With the study of adsorption in BEEF-vdW (on RPBE's structures), we obtain for a (301) slab of tetragonal Zn₂CuPd₆ (P4₂/mnm) a BEEF-vdW ensemble spread in ΔE_ads(OH) of 0.22 eV, a BEEF-vdW ensemble spread in ΔE_ads(OOH) of 0.34 eV and a σ_BEEF-vdW(ΔE_ads(OH) − ΔE_ads(OOH)) of 0.17 eV.
Calculations on a (0001) slab of hexagonal Zn₃Au (P6₃/mmc) with the study of adsorption in BEEF-vdW (on RPBE's structures) yield a BEEF-vdW ensemble spread in ΔE_ads(OH) of 0.25 eV, a BEEF-vdW ensemble uncertainty in the Cl adsorption energy of 0.17 eV and a BEEF-vdW ensemble uncertainty in the adsorption energy difference between Cl and OH of 0.16 eV.
With the study of adsorption in BEEF-vdW (on RPBE's structures), we obtain for a (101̄0) slab of hexagonal Cu₄NiHo (P6̄m2) a BEEF-vdW ensemble spread in ΔE_ads(OH) of 0.34 eV, a BEEF-vdW ensemble uncertainty in the Cl adsorption energy of 0.25 eV and a BEEF-vdW ensemble uncertainty in the adsorption energy difference between Cl and OH of 0.13 eV.
Calculations on a (100) slab of orthorhombic Hf₃CSb (Cmcm) with the study of adsorption in BEEF-vdW (on RPBE's structures) yield a BEEF-vdW ensemble spread in ΔE_ads(OH) of 0.20 eV.